First-principles data

## InAu2Sb (P-6m2, no. 187)
r2SCAN meta-GGA results
ρ0λ within the basal plane: 12.27 10⁻¹⁶ Ω m²
ρλ along the c-axis: 15.67 10⁻¹⁶ Ω m²

## RuIr (P4/mmm), on the lattice of NbIr
r2SCAN meta-GGA results
ρ0λ within the basal plane: 4.015 10⁻¹⁶ Ω m²
ρλ along the c-axis: 4.733 10⁻¹⁶ Ω m²
VRH Poisson's ratio: 0.155
polycrystalline longitudinal sound velocity: 4.896 km s⁻¹
transverse sound velocity vt of the polycrystalline aggregate: 3.128 km s⁻¹
Debye temperature from elastic constants: 407.4 K

## Ag2CuAl (P3m1, no. 156)
r2SCAN meta-GGA results
ρ0λ within the basal plane: 9.749 10⁻¹⁶ Ω m²
ρλ along the c-axis: 12.68 10⁻¹⁶ Ω m²

## CsN2 (I4/mmm, no. 139)
DFT (PBEsol) results
ρ0λ within the basal plane: 24.69 10⁻¹⁶ Ω m²
ρλ along the c-axis: 11.91 10⁻¹⁶ Ω m²

## WMoCSi (P3m1)
r2SCAN meta-GGA results
ρ0λ within the basal plane: 20.83 10⁻¹⁶ Ω m²
ρλ along the c-axis: 11.32 10⁻¹⁶ Ω m²

## LaCu2 (P6/mmm, no. 191), pressure: 5 GPa
DFT (PBEsol) results
ρ0λ within the basal plane: 9.280 10⁻¹⁶ Ω m²
ρλ along the c-axis: 14.69 10⁻¹⁶ Ω m²

## D022 TiAl3 (I4/mmm)
DFT (PBEsol) results
ρ0λ within the basal plane: 13.95 10⁻¹⁶ Ω m²
ρλ along the c-axis: 15.15 10⁻¹⁶ Ω m²

## hcp Mg (P63/mmc), at 4 GPa
r2SCAN meta-GGA results
ρ0λ within the basal plane: 10.79 10⁻¹⁶ Ω m²
ρλ along the c-axis: 9.745 10⁻¹⁶ Ω m²

## gamma-vanadium dihydride, (001) in-plane biaxial strain of -1.5%
DFT (PBEsol) results
ρ0λ within the basal plane: 7.323 10⁻¹⁶ Ω m²
ρλ along the c-axis: 6.430 10⁻¹⁶ Ω m²
total energy per atom referenced to zero strain: 2.889 meV atom⁻¹
⟨σ∥⟩ (tension positive): -5.215 GPa

## lutetium (P6_3/mmc, no. 194), (0001) in-plane biaxial strain of +3%
r2SCAN meta-GGA results
ρ0λ within the basal plane: 15.57 10⁻¹⁶ Ω m²
ρλ along the c-axis: 6.283 10⁻¹⁶ Ω m²
total energy per atom referenced to zero strain: 18.00 meV atom⁻¹
⟨σ∥⟩ (tension positive): 3.177 GPa

## LiPd (P-6m2)
DFT (PBEsol) results
ρ0λ within the basal plane: 7.649 10⁻¹⁶ Ω m²
ρλ along the c-axis: 32.22 10⁻¹⁶ Ω m²

## ordered PdGe0.5Si0.5 (P4/mmm, no. 123)
DFT (PBEsol) results
ρ0λ within the basal plane: 9.288 10⁻¹⁶ Ω m²
ρλ along the c-axis: 6.800 10⁻¹⁶ Ω m²
VRH Poisson's ratio: 0.460